Calculated properties

NiPdCuAl (I-4m2, No. 119) / DFT (r2SCAN) / mean Bader charge (Ni) -0.53 e / mean Bader charge (Pd) -1.28 e / mean Bader charge (Cu) -0.05 e / mean Bader charge (Al) 1.85 e
Ca3Y3Ni4 (Amm2, No. 38) / DFT (r2SCAN) / plasma frequency 2.24 eV / rms Fermi velocity 2.39 ×10⁵ m/s / resistivity times mean free path 27.5 ×10⁻¹⁶ Ω m² / lowest plasma frequency 2.03 eV / highest plasma frequency 2.51 eV / resistivity times mean free path along best axis 25.3 ×10⁻¹⁶ Ω m²
LaPTe (Pnma, No. 62) / r²SCAN+rVV10 / nearest neighbours (P–P) 2.27 Å / nearest neighbours (La–P) 2.97 Å / nearest neighbours (La–Te) 3.14 Å
RbK3Br4 (Cmmm, No. 65) / r²SCAN+rVV10 / nearest neighbours (K–Br) 3.25 Å / nearest neighbours (Rb–Br) 3.37 Å